First-principles data

Compound, Symmetry, Method, Remark, ΔE_mix vs. R3m InGaP2 and R3m InGaSb2 [meV/atom]
InGaSbP, R3m, DFT (PBE), doubtful: the cell and its end members may not have kept one structure, 127.9